Computed values

Sr2MgGe2O7 melilite
functional: r²SCAN
remark: signs depend on the cell's orientation
ionic contribution to the electro-optic coefficient r41: 0.41 pm/V
ionic contribution to the electro-optic coefficient r63: -0.07 pm/V

BaCaAuBi (F-43m)
functional: r2SCAN and r2SCAN+rVV10
remark: signs depend on the cell's orientation
ionic contribution to the electro-optic coefficient r41: 1.00 pm/V

Zn2GeSiP4 (I-4)
functional: r²SCAN
remark: signs depend on the cell's orientation
ionic contribution to the electro-optic coefficient r63: 0.23 pm/V
ionic contribution to the electro-optic coefficient r41: 0.20 pm/V
ionic contribution to the electro-optic coefficient r51: -0.04 pm/V
ionic contribution to the electro-optic coefficient r13: -0.08 pm/V

Zr2Pt2GaBi (I-42d)
functional: r²SCAN
remark: signs depend on the cell's orientation
ionic contribution to the electro-optic coefficient r41: 0.49 pm/V
ionic contribution to the electro-optic coefficient r63: 0.56 pm/V